DFT results

ωB97M-V/SMD//B3LYP-D4 gives the second intermediate in the aqueous cleavage of the Si-Sb bond of SiH2(OH)-SbH2 (a cluster model of antimony-doped silicon) by HF (3 further explicit waters, etchant at 1 mol/L, associative path; at this point: with the bond broken and a new group on the center) an IAO atomic charge at the Si centre of 1.44 e, a q_IAO(leaving Sb) of -0.50 e and a Si-F Wiberg bond order (new bond) of 0.59.

ωB97M-V/SMD//B3LYP-D4 predicts that the intermediate in the aqueous cleavage of the Si-As bond of SiH2(OH)-AsH2 (a cluster model of arsenic-doped silicon) by water (3 further explicit waters, in pure water, direct path with no adduct; at this point: with the bond broken and a new group on the center) has an IAO atomic charge at the Si centre of 1.39 e and a q_IAO(leaving As) of -0.59 e.

ωB97M-V/SMD//B3LYP-D4 predicts that the second intermediate in the aqueous cleavage of the Si-Ge bond of Si(GeH3)(OH)2-GeH3 (a cluster model of SiGe) by HO2⁻ (keeping its O-O bond) (3 further explicit waters, etchant at 1 mol/L, associative path; at this point: with the bond broken and a new group on the center) has an IAO atomic charge at the Si centre of 1.55 e and a q_IAO(leaving Ge) of -0.35 e.

ωB97M-V/SMD//B3LYP-D4 gives the fourth transition state in the aqueous cleavage of the Si-Ge bond of SiH(GeH3)2-GeH3 (a cluster model of SiGe) by HF2⁻ (3 further explicit waters, etchant at 1 mol/L, associative path; at this point: 2 H transfers) an IAO atomic charge at the Si centre of 0.91 e and a q_IAO(leaving Ge) of -0.28 e.

ωB97M-V/SMD//B3LYP-D4 predicts that the second intermediate in the aqueous cleavage of the Si-Ge bond of SiH(GeH3)(SiH3)-GeH3 (a cluster model of SiGe) by water (3 further explicit waters, in pure water, associative path; at this point: with the bond broken and a new group on the center) has an IAO atomic charge at the Si centre of 0.69 e, a q_IAO(leaving Ge) of -0.35 e and a Si-O Wiberg bond order (new bond) of 0.72.

ωB97M-V/SMD//B3LYP-D4 predicts that the fourth transition state in the aqueous cleavage of the Si-Si bond of SiH2F-SiH3 (a cluster model of silicon) by F⁻ (3 further explicit waters, etchant at 1 mol/L, associative path; at this point: 2 H transfers) has an IAO atomic charge at the Si centre of 1.47 e and a q_IAO(leaving Si) of -0.20 e.

ωB97M-V/SMD//B3LYP-D4 gives the third transition state in the aqueous cleavage of the Si-Si bond of Si(GeH3)(SiH3)(OH)-SiH3 (a cluster model of SiGe) by HF2⁻ (3 further explicit waters, etchant at 1 mol/L, associative path; at this point: 2 H transfers) an IAO atomic charge at the Si centre of 1.14 e and a q_IAO(leaving Si) of -0.17 e.

ωB97M-V/SMD//B3LYP-D4 gives the second intermediate in the aqueous cleavage of the Si-Ge bond of Si(GeH3)2F-GeH3 (a cluster model of SiGe) by OH⁻ (3 further explicit waters, etchant at 1 mol/L, associative path; at this point: with the bond broken and a new group on the center) an IAO atomic charge at the Si centre of 1.17 e, a q_IAO(leaving Ge) of -0.42 e and a Si-O Wiberg bond order (new bond) of 0.80.

ωB97M-V/SMD//B3LYP-D4 gives the third transition state in the aqueous cleavage of the Si-P bond of SiH2(OH)-PH2 (a cluster model of phosphorus-doped silicon) by OH⁻ (3 further explicit waters, etchant at 1 mol/L, associative path; at this point: H transfer) an IAO atomic charge at the Si centre of 1.35 e and a q_IAO(leaving P) of -0.47 e.

ωB97M-V/SMD//B3LYP-D4 gives the second intermediate in the aqueous cleavage of the Si-Ge bond of Si(GeH3)F2-GeH3 (a cluster model of SiGe) by water (3 further explicit waters, in pure water, associative path; at this point: with the bond broken and a new group on the center) an IAO atomic charge at the Si centre of 1.65 e, a q_IAO(leaving Ge) of -0.30 e and a Si-O Wiberg bond order (new bond) of 0.81.

ωB97M-V/SMD//B3LYP-D4 predicts that the third transition state in the aqueous cleavage of the Si-Si bond of SiH2(SiH3)-SiH3 (a cluster model of silicon) by F⁻ (3 further explicit waters, etchant at 1 mol/L, associative path; at this point: Si-O forms and H transfer) has an IAO atomic charge at the Si centre of 0.89 e, a q_IAO(leaving Si) of -0.07 e and a Wiberg bond index (WBI) for the incipient Si–O bond of 0.30.

ωB97M-V/SMD//B3LYP-D4 gives the third transition state in the aqueous cleavage of the Si-Si bond of SiF-Si across the dimer of a nine-atom cage cut from Si(100) and capped with H (a cluster model of silicon) by HF2⁻ (3 further explicit waters, etchant at 1 mol/L, associative path; at this point: Si-O forms and 2 H transfers) an IAO atomic charge at the Si centre of 1.16 e, a q_IAO(leaving Si) of -0.23 e and a Wiberg bond index (WBI) for the incipient Si–O bond of 0.08.

ωB97M-V/SMD//B3LYP-D4 predicts that the second intermediate in the aqueous cleavage of the Si-C bond of Si(CH2SiH3)2(OH)-CH2SiH3 (a cluster model of SiC or SiCO) by HF (3 further explicit waters, etchant at 1 mol/L, dissociative path; at this point: with the bond broken and nothing in its place) has an IAO atomic charge at the Si centre of 1.62 e and a q_IAO(leaving C) of -0.88 e.

ωB97M-V/SMD//B3LYP-D4 predicts that the third transition state in the aqueous cleavage of the Si-Ge bond of SiH2(GeH3)-GeH3 (a cluster model of SiGe) by OH⁻ with N(CH3)4⁺ (3 further explicit waters, etchant at 1 mol/L, its parts already together, associative path; at this point: H transfer) has an IAO atomic charge at the Si centre of 0.88 e and a q_IAO(leaving Ge) of -0.12 e.

ωB97M-V/SMD//B3LYP-D4 gives the fifth transition state in the aqueous cleavage of the Si-Si bond of Si(OH)F2-SiH3 (a cluster model of silicon) by HF2⁻ (3 further explicit waters, etchant at 1 mol/L, associative path; at this point: 2 H transfers) an IAO atomic charge at the Si centre of 2.05 e and a q_IAO(leaving Si) of -0.19 e.

ωB97M-V/SMD//B3LYP-D4 gives the second intermediate in the aqueous cleavage of the Si-Si bond of SiF2-Si on an edge of a ten-atom cage cut from silicon and capped with H, as on a (100) face (a cluster model of silicon) by OH⁻ (3 further explicit waters, etchant at 1 mol/L, associative path; at this point: with the bond broken and a new group on the center) an IAO atomic charge at the Si centre of 1.63 e, a q_IAO(leaving Si) of -0.37 e and a Si-O Wiberg bond order (new bond) of 0.81.

ωB97M-V/SMD//B3LYP-D4 predicts that the second intermediate in the aqueous cleavage of the Si-Si bond of SiH-Si at a corner of a ten-atom cage cut from silicon and capped with H, as on a (111) face (a cluster model of silicon) by water (3 further explicit waters, in pure water, associative path; at this point: with the bond broken and a new group on the center) has an IAO atomic charge at the Si centre of 0.69 e, a q_IAO(leaving Si) of -0.26 e and a Si-O Wiberg bond order (new bond) of 0.73.

ωB97M-V/SMD//B3LYP-D4 predicts that the third transition state in the aqueous cleavage of the Si-Si bond of Si(SiH3)F2-SiH3 (a cluster model of silicon) by OH⁻ (3 further explicit waters, etchant at 1 mol/L, associative path; at this point: 2 H transfers) has an IAO atomic charge at the Si centre of 1.63 e and a q_IAO(leaving Si) of -0.02 e.

ωB97M-V/SMD//B3LYP-D4 predicts that the third transition state in the aqueous cleavage of the Si-Si bond of Si(OH)3-SiH3 (a cluster model of silicon) by OH⁻ (1 further explicit water, etchant at 1 mol/L, associative path; at this point: H transfer) has an IAO atomic charge at the Si centre of 1.90 e and a q_IAO(leaving Si) of 0.01 e.

ωB97M-V/SMD//B3LYP-D4 gives the second transition state in the aqueous cleavage of the Si-N bond of Si(NHSiH3)2F-NHSiH3 (a cluster model of silicon nitride) by H3PO4 with H3O⁺ (3 further explicit waters, etchant at 1 mol/L, its parts already together, associative path; at this point: Si-N breaks) an IAO atomic charge at the Si centre of 1.90 e and a q_IAO(leaving N) of -1.03 e.

ωB97M-V/SMD//B3LYP-D4 gives the second intermediate in the aqueous cleavage of the Si-Si bond of SiH-Si across the dimer of a nine-atom cage cut from Si(100) and capped with H (a cluster model of silicon) by OH⁻ (3 further explicit waters, etchant at 1 mol/L, associative path; at this point: with the bond broken and a new group on the center) an IAO atomic charge at the Si centre of 0.67 e, a q_IAO(leaving Si) of -0.39 e and a Si-O Wiberg bond order (new bond) of 0.72.

ωB97M-V/SMD//B3LYP-D4 predicts that the second intermediate in the aqueous cleavage of the Si-Ge bond of Si(GeH3)(OH)2-GeH3 (a cluster model of SiGe) by two HF (3 further explicit waters, etchant at 1 mol/L, its parts already together, associative path; at this point: with the bond broken and a new group on the center) has an IAO atomic charge at the Si centre of 1.61 e, a q_IAO(leaving Ge) of -0.33 e and a Si-F Wiberg bond order (new bond) of 0.62.

ωB97M-V/SMD//B3LYP-D4 predicts that the third transition state in the aqueous cleavage of the Si-H bond of SiH(SiH3)2-H (a cluster model of silicon) by OH⁻ (3 further explicit waters, etchant at 1 mol/L, associative path; at this point: H transfer) has an IAO atomic charge at the Si centre of 0.70 e and a q_IAO(leaving H) of -0.46 e.

ωB97M-V/SMD//B3LYP-D4 gives the third transition state for Si–Ge bond cleavage in Si(GeH3)(OH)2-GeH3 (SiGe cluster model) by HF in water (3 further explicit waters, etchant at 1 mol/L, associative path; at this point: H transfer) an IAO atomic charge at the Si centre of 1.61 e and a q_IAO(leaving Ge) of -0.21 e.

ωB97M-V/SMD//B3LYP-D4 predicts that the third transition state in the aqueous cleavage of the Si-H bond of SiH2(GeH3)-H (a cluster model of SiGe) by OH⁻ (3 further explicit waters, etchant at 1 mol/L, associative path; at this point: H transfer) has an IAO atomic charge at the Si centre of 0.91 e and a q_IAO(leaving H) of -0.41 e.

ωB97M-V/SMD//B3LYP-D4 gives the fourth transition state in the aqueous cleavage of the Si-Si bond of SiH(NH2)2-SiH3 (a cluster model of silicon-rich nitride) by HF2⁻ (3 further explicit waters, etchant at 1 mol/L, associative path; at this point: H transfer) an IAO atomic charge at the Si centre of 1.67 e and a q_IAO(leaving Si) of 0.06 e.

ωB97M-V/SMD//B3LYP-D4 gives the third transition state in the aqueous cleavage of the Si-Si bond of Si(SiH3)F2-SiH3 (a cluster model of silicon) by water (helped by HF) (3 further explicit waters, etchant at 1 mol/L, associative path; at this point: 4 H transfers) an IAO atomic charge at the Si centre of 1.60 e and a q_IAO(leaving Si) of -0.08 e.

ωB97M-V/SMD//B3LYP-D4 gives the third transition state in the aqueous cleavage of the Si-Ge bond of Si(OSiH3)3-GeH3 (a cluster model of SiGe under its native oxide) by HF2⁻ (3 further explicit waters, etchant at 1 mol/L, associative path; at this point: 2 H transfers) an IAO atomic charge at the Si centre of 1.99 e and a q_IAO(leaving Ge) of -0.18 e.

ωB97M-V/SMD//B3LYP-D4 gives the fourth transition state in the aqueous cleavage of the Si-Ge bond of SiH2F-GeH3 (a cluster model of SiGe) by HF2⁻ (3 further explicit waters, etchant at 1 mol/L, associative path; at this point: 2 H transfers) an IAO atomic charge at the Si centre of 1.49 e and a q_IAO(leaving Ge) of -0.32 e.

ωB97M-V/SMD//B3LYP-D4 predicts that the second transition state (TS2) on the pathway in which HF2⁻ attacks SiH(SiH3)2-GeH3 (a cluster representing SiGe) in water and breaks its Si–Ge bond (3 further explicit waters, etchant at 1 mol/L, associative path; at this point: Si-Ge breaks and 2 H transfers) has an IAO atomic charge at the Si centre of 0.72 e and a q_IAO(leaving Ge) of -0.15 e.

ωB97M-V/SMD//B3LYP-D4 gives the third transition state in the aqueous cleavage of the Si-Si bond of SiH2(OH)-Si(SiH3)3 (a cluster model of silicon) by F⁻ (3 further explicit waters, etchant at 1 mol/L, associative path; at this point: H transfer) an IAO atomic charge at the Si centre of 1.42 e and a q_IAO(leaving Si) of -0.34 e.

ωB97M-V/SMD//B3LYP-D4 gives the second intermediate in the aqueous cleavage of the Si-Si bond of Si(SiH3)2(OH)-SiH3 (a cluster model of silicon) by water (6 further explicit waters, in pure water, associative path; at this point: with the bond broken and a new group on the center) an IAO atomic charge at the Si centre of 1.03 e and a q_IAO(leaving Si) of -0.25 e.